Computed values

crystal  space group  functional  result
Cu5Sc6  Immm  DFT-r2SCAN  mean Bader basin volume (Sc) 12.8 Å³; mean Bader basin volume (Cu) 24.4 Å³
Sc3Pt5  Cmmm  DFT-r2SCAN  interband ε2 (3 eV) 14; interband ε2 (5 eV) 14
Li4HgSb2  R-3m  r2SCAN+rVV10 shifted to the HSE06 gap  computed onset above band gap 0.96 eV; onset of direct absorption at 10 per μm 2.36 eV; direct absorption at 589 nm 2.0 per μm; efficiency of an ideal solar cell 0.5 μm thick by direct absorption 11.6 %
platinum silicide  P6_3/mmc  DFT-r2SCAN  mean Bader basin volume (Pt) 20.2 Å³; mean Bader basin volume (Si) 11.4 Å³